DFT results

Compound & Space group & Case & Functional & Remark & Nuclear quadrupole coupling constant C$_Q$ of ⁴⁷Ti [MHz] \\
\hline
HfO$_2$ & No. 29 & Hf-site Ti complexed with a vacancy on the O sublattice, charge -2, spin 1, on the O site with 4 Hf at a mean 2.18 Å, about C1 symmetry, nucleus: Ti with 6 O at 2.19 to 2.36 Å, part of the defect and with the most spin & PBEsol on HSE06 geometries & not checked against measurements; the electron may be partly the host's own & -27.3 \\